{"compound": "(100)-oriented D023 Al3Zr surface", "space_group": "I4/mmm", "system": "4.0 Å slab", "method": "r2SCAN meta-GGA", "remark": "doubtful: it includes the strain energy of another functional's geometry", "γ_surf [J/m2]": 1.81}